With HSE, we obtain for the (010) facet of orthorhombic TiO2 (Pnma) (5.6-Å-thick slab) a calculated minimum vertical band gap of 5.113 eV. Measurements on bulk TiO2 (anatase, I41/amd) find a smallest direct gap of 3.5 eV.